DD-PBE0 on HSE06 geometries run on wurtzite gallium mononitride in P6_3mc, No. 186, (Fe_Ga–Li_i) defect complex, charge +1, spin 5/2, about Cs symmetry, nucleus: Ga with 4 N at 1.94 to 1.95 Å, 3.19 Å from the atom with the most spin, mean of 2 alike, the lower in isotropic coupling's size of 2 such finished: ⁶⁹Ga nuclear quadrupole coupling eQV_zz/h = -4.96 MHz, local spin population from Voronoi analysis = 0.010 electrons
PBEsol ΔSCF on r²SCAN+rVV10 geometries run on α-cristobalite SiO2(101) with 2.4 OSiMe3 and 2.4 OH per nm², Cl atom (bonded to Al; one of 2 alike) of intact adsorbed AlMeCl2, coverage 0.61 per nm² (remark: not checked against measurements; one of several forms of this termination) finished: core-level Cl 2p3/2 binding-energy shift (relative to Cl bonded to Al in gaseous AlMeCl2) = -2.30 eV
ωB97M-V with measured sublimation enthalpies run on reaction Ir(CH2CHCH2)(CO)3(g) + 7/2 H2(g) → Ir(s) + 3 CO(g) + 3 CH4(g) (remark: this method missed its lab check) finished: reaction enthalpy at 298 K = -2.12 eV
r²SCAN on r²SCAN+rVV10 geometries run on bare Mo(110) surface, N atom (bonded to 3 C and Al) of intact adsorbed AlH3(NMe3), areal coverage of 0.89 per square nanometer (remark: at best metastable, as a reacted form is lower; the hole is probably overscreened in this small cell) finished: atoms-in-molecules (AIM) charge on N with the core vacancy present and its charge counted = -1.21 e, gain in QTAIM electron population of the adsorbate due to the core hole (exaggerates the charge transfer) = 0.63
transition-state theory with Eckart tunneling on ωB97M-V//ωB97X-D3(BJ) run on the gas-phase oxidative addition NbCp(CO)3 + SiH2Cl2 → Nb(SiH2Cl)CpCl(CO)3 (remark: this method missed its lab check on rates; part of the path wasn't followed, so the barrier may be higher; overstated, as the saddle lies below the reactants; may be far slower at low pressure) finished: log10 of the high-pressure-limit rate constant (cm³ molecule⁻¹ s⁻¹) at 100 °C = -14.0, log10 of the high-pressure-limit rate constant (cm³ molecule⁻¹ s⁻¹) at 200 °C = -14.4, log10 of the high-pressure-limit rate constant (cm³ molecule⁻¹ s⁻¹) at 300 °C = -14.6, log10 of the high-pressure-limit rate constant (cm³ molecule⁻¹ s⁻¹) at 400 °C = -14.8
r2SCAN meta-GGA run on Cu at the coincidence boundary between Ir (111) and Ti (0001), lowest-energy site, 1 solute atom per 1.02 nm², 16:13 coincidence of surface unit cells, 13.9° in-plane rotation, Ti strained by 2.7% and 2.7% (remark: an idealized interface, with no sites tried inside the Ti; the interface's composition is only metastable; a lower structure may exist) finished: distance between the copper solute and its closest iridium neighbor = 2.64 angstrom, net Bader charge of the Cu solute = 0.37 e, Hirshfeld magnetic moment on the Cu solute atom = 0.00 μ_B, Voronoi volume of the Cu solute = 14.0 Å^3
r²SCAN on HSE06 geometries run on 4H-carborundum, silicon on the carbon site paired with substitutional vanadium on the silicon site, 4H polytype, charge -1, spin 1, on the quasi-cubic site of C and the quasi-cubic site of Si, about C3v symmetry, nucleus: C with 4 Si at 1.87 to 1.89 Å, 3.99 Å from the atom with the most spin, mean of 6 alike (remark: in a test radical the isotropic part was over 25% off the all-electron value) finished: isotropic HFCC for ¹³C = 5.56 MHz, dipolar ¹³C hyperfine coupling constant T (A∥ = a_iso + 2T) = 0.53 MHz
G0W0@ωB97X-D3(BJ)//ωB97X-D3(BJ) run on gaseous InMe2(iBu), name: isobutyldimethylindium (remark: not checked against measurements) finished: binding energy of occupied level 14, counted from the highest, with levels of like energy grouped = 22.2 eV, binding energy of occupied level 15, counted from the highest, with levels of like energy grouped = 23.7 eV, binding energy of occupied level 16, counted from the highest, with levels of like energy grouped = 23.7 eV, binding energy of occupied level 17, counted from the highest, with levels of like energy grouped = 25.2 eV
HSE06 hybrid DFT run on Gd-doped monoclinic Hf0.75Zr0.25O2 (P21/c) with Gd on 12.5% of cation sites and charge-compensating vacancies on 3.12% of O sites, cell and ions relaxed to zero stress, single Hf21Zr7Gd4O62 SQS cell finished: average clamped static dielectric constant = 17.6, lowest principal static κ at fixed strain = 15.4, ε_2^S (static, ε_1^S ≤ ε_2^S ≤ ε_3^S, principal values) = 18.0, largest principal static ε_r at constant strain = 19.6
r²SCAN ΔSCF on r²SCAN+rVV10 geometries run on hydroxylated m-ZrO2(001) at a bridging OH coverage of 7.5 nm⁻², C atom (in C5H7O2; bonded to 3 H and C; one of 2 alike) of reacted acetylacetone (enol) (split into C5H7O2 (on Zr) and H (on O)), areal coverage of 0.93 per square nanometer (remark: not checked against measurements; other products may be lower) finished: core-level C 1s binding-energy shift relative to C bonded to 3 H and C in gaseous Hacac, a mean over 2 such atoms = -1.25 eV, initial-state part of the C 1s shift (relative to C bonded to 3 H and C in gaseous Hacac, a mean over 2 such atoms) = -0.03 eV, final-state (screening) part of the C 1s shift (relative to C bonded to 3 H and C in gaseous Hacac, a mean over 2 such atoms) = -1.22 eV
r²SCAN+rVV10 run on single Sb adatom at an A step (with a square microfacet) of Co(0001) (remark: this method missed its lab check on barriers) finished: upper-terrace diffusion barrier (hopping) = 0.050 eV, E_a for hopping along the step foot = 0.338 eV, barrier for adatom descent by rolling over the step edge, from the upper-edge site = 0.751 eV, Ehrlich-Schwoebel (ES) barrier, hopping mechanism, as descent saddle minus terrace saddle = 0.650 eV, activation energy for step descent via the exchange mechanism, starting at the upper edge = 0.243 eV, ES barrier for descent by exchange, E_saddle(step) − E_saddle(terrace) = 0.142 eV
r²SCAN+rVV10 run on (2×2)-O/Ru(0001), 0.25 ML in hcp hollow sites, gain peak (mostly the C-H stretch of CH2 bonded to C and two Ru) in the infrared difference spectrum (after less before, reacting groups only, field normal to the surface, 20 cm-1 line width) of the step ZnEt2 → ZnEt* + Et*, in-plane cell area of 1.0 nm² (remark: such values missed their lab check in r2SCAN+rVV10; the product may have lower forms) finished: harmonic vibrational frequency = 2769 1/cm
HSE06 hybrid DFT run on C-type yttrium sesquioxide, Sr_Y, 8a site, 6-fold coordinated by O, average neighbour distance 2.28 Å, with elemental reservoirs (remark: a hybrid suits this metal reservoir poorly; not checked against measurements) finished: E_f(q = +1, E_F = E_VBM) = 4.30 eV
RPBE run on oxygen solute at the Σ11[1-10](113) symmetrical tilt grain boundary in face-centered cubic gold, 1 solute atom per 0.71 nm² (remark: the same calculation in r2SCAN missed its lab check) finished: E_seg,min (from a bulk Au interstitial site, negative if bound) = -0.25 eV
r²SCAN+rVV10//rev-vdW-DF2 run on dissociation of adsorbed CCHCHO into adsorbed CCHCO and H on Pt(111) (remark: not checked against measurements) finished: ΔE_r (each adsorbed species calculated separately) = -0.41 eV
DFT (PBEsol) run on β-phase Si3N4 (0001) surface with areal densities of 6.0 NH2/nm² and 6.0 NH/nm², band of the antisymmetric C-H stretch of CH2 bonded to C and N (mixed with the C-H stretch of CH3 bonded to N; 2 modes per cell) at the reacting site after the step N-Hf(NH2)(NEtMe)2* + NH3 → N-Hf(NH2)2(NEtMe)* + HNEtMe (earlier: Hf(NEtMe)4 binds at N-H and loses NEtMe as HNEtMe, then NH3 replaces the grafted group's NEtMe with NH2, releasing HNEtMe), in-plane cell area of 1.5 nm² (remark: such values missed their lab check in r2SCAN+rVV10; the product may have lower forms) finished: intensity-weighted band center in the harmonic approximation = 2822 1/cm
ωB97M-V//ωB97X-D3(BJ) run on the gas-phase dissociation Cu(acac)(NMe3)⁺ → Cu(NMe3)⁺ + acac, acac: acetylacetonato (remark: not checked against measurements; the double hybrid and the other functionals disagree) finished: energy change on dissociation at 0 K = 3.21 eV
r2SCAN meta-GGA run on a-In–Ga–Zn–O with cation ratio In:Ga:Zn = 3:1:1, O atom (bonded to 3 In; 2.64 Å from the defect) at interstitial H (charge -1; as a hydroxyl; nearest metals In at 2.6 Å, Zn at 2.8 Å, In at 2.8 Å, In at 2.9 Å and In at 3.0 Å) (remark: such values missed their lab check; a learned potential made the glass; it may ionize in a larger cell; metals trap two of the electrons, and in HSE06 such forms are almost never as stable as charge +1; includes a lasting rearrangement of the glass) finished: ¹⁷O QCC (C_Q) = 5.76 MHz, quadrupolar asymmetry = 0.49
r2SCAN meta-GGA run on a-InGaO (In:Ga = 1:1), Ga atom (bonded to 5 O; 2.96 Å from the defect) at interstitial H (charge -1; as a hydroxyl; nearest metals In at 2.5 Å, In at 2.5 Å, In at 2.6 Å, In at 2.8 Å and Ga at 3.0 Å) (remark: such values missed their lab check; a learned potential made the glass; metals trap two of the electrons, and in HSE06 such forms are almost never as stable as charge +1; includes a lasting rearrangement of the glass) finished: ⁷¹Ga quadrupolar coupling constant C_Q = -15.5 MHz, quadrupolar asymmetry = 0.58
r²SCAN+rVV10 run on wurtzite Zn0.67Mg0.33O with Ga on 4.17% of the cation sites and compensating vacancies on 2.08% of the cation sites, stress-free, one quasi-random Zn29Mg16Ga2O48 cell, lowest unconstrained path found for polarization reversal in 48 formula units finished: transition-state volume per cation = 22.51 Å^3, c/a (TS) = 1.350, calculated bandgap energy (at the transition state) = 2.00 eV
rev-vdW-DF2//r²SCAN+rVV10 run on dimer-reconstructed Si(100)-(2×1) surface with each dimer atom capped by one Cl, etch step (*Si)2(*SiCl)SiCl + Cl(g) → (*Si)2SiCl2 + *SiCl• (Cl• breaking the Si-Si dimer bond; biaxially strained by +2%), surface area of 1.23 nm² per cell (remark: not checked against measurements; without the halogen atom's spin-orbit coupling) finished: initial-state adsorption energy E_ads (negative values indicate binding) = -0.40 eV, reaction energy relative to the separated reactants = -1.76 eV
DFT (PBEsol) run on zinc-blende GeSi, W_Ge, ordered model, q = -2 (remark: from a small supercell, whose images affect the defect strongly) finished: d_W–Si (4 nearest Si) = 2.37 angstrom, stretching force constant between tungsten and each of its 4 nearest silicon atoms = 12.3 eV/Å²
PBEsol on rescaled r²SCAN geometries run on diplatinum silicide in I4/mmm, No. 139, freestanding 0.61 nm (112) film, 3-atomic-layer-thick film (remark: this method missed its lab check on elements' work functions) finished: work function Φ = 5.18 eV
LAK on r²SCAN geometries run on a-In–Ga–Zn–O with cation ratio In:Ga:Zn = 3:2:1, In atom (bonded to 6 O at 2.04 to 2.32 Å), quenched structure 8, no defects (remark: such values missed their lab check, which had only other elements; a learned potential made the glass) finished: ¹¹⁵In quadrupole coupling C_Q (eQV_zz/h) = -286 MHz